Calculated properties

cubic SnSc3 in #221, 119Sn Mössbauer spectrum
functional: DFT (r2SCAN)
isomer shift at Sn nuclei (CaSnO3 or SnO2 standard): 1.57 mm/s
Sn Mössbauer ΔE_Q: 0.00 mm/s

tetragonal CuRb2Br5 in #107
functional: r2SCAN+rVV10
electron effective mass in the ab plane: 1.6 m_e
effective electron mass in the c direction: 27 m_e

tetragonal SnIn2Sr in #123
functional: DFT (r2SCAN)
Fermi-level density of states g(E_F) in the presence of SOC: 0.52 per eV per atom

rhombohedral CrCsTe2 in #160
functional: r2SCAN+rVV10
energy above the convex hull: 0.0 meV/atom
energy of cohesion: 3.19 eV/atom
crystallographic density D_x: 5.68 g/cm³
SOC-corrected formation energy: -0.797 eV/atom

Cu7GaAl4 in P-1
functional: DFT (r2SCAN)
Drude plasma frequency: 6.13 eV
v_F,rms: 9.59 ×10⁵ m/s
ρλ: 13.3 ×10⁻¹⁶ Ω m²
plasma frequency along the direction where it is lowest: 5.67 eV
maximum plasma energy ħω_p: 6.44 eV
ρ_0λ along the best axis: 12.4 ×10⁻¹⁶ Ω m²

orthorhombic InPt2Ge in #59
functional: DFT (r2SCAN)
Fermi-level density of states g(E_F) in the presence of SOC: 0.34 per eV per atom

tetragonal Al5Cu2Zr in #139
functional: DFT (r2SCAN)
R at λ = 450 nm: 54 %
R at λ = 550 nm: 56 %
R at λ = 633 nm: 55 %
R at λ = 650 nm: 55 %

La3P2Se in Immm
functional: r2SCAN+rVV10
imaginary dielectric function ε_2 (interband only) at 0.5 eV: 0.68
imaginary dielectric function ε_2 (interband only) at 0.75 eV: 0.31
imaginary dielectric function ε_2 (interband only) at 1 eV: 0.18
imaginary dielectric function ε_2 (interband only) at 1.25 eV: 0.15
imaginary dielectric function ε_2 (interband only) at 1.5 eV: 0.10
imaginary dielectric function ε_2 (interband only) at 2 eV: 3.4

triclinic C9H6N3O7Tb in #2
functional: r2SCAN+rVV10
number of 5d electrons per terbium atom in filled states: 1.2
normalized first moment of the occupied Tb 5d projected density of states about the VBM: -4.34 eV
number of 2p electrons per carbon atom in filled states: 2.2
normalized first moment of the occupied C 2p projected density of states about the VBM: -5.70 eV
number of 2p electrons per oxygen atom in filled states: 4.7
normalized first moment of the occupied O 2p projected density of states about the VBM: -3.83 eV

tetragonal Mg5Sc4 in #139
functional: DFT (r2SCAN)
remark: metallic, and in good metals electrons carry most of the heat
Pugh's ratio B/G: 1.88
longitudinal sound velocity: 5.89 km s⁻¹
transverse elastic wave velocity v_t: 3.28 km s⁻¹
mean sound velocity v_m: 3.66 km s⁻¹
Debye temperature θ_D: 380 K
glass limit of κ_lat: 0.84 W m-1 K-1

tetragonal Ga3Ni12Mo in #123
functional: DFT (r2SCAN)
cell volume per atom: 11.2 Å^3/atom

monoclinic MoEu2KO6 in #12
functional: DFT (r2SCAN)
μ_0M_s: 1.01 T
electron spin polarisation at ε_F: 100 %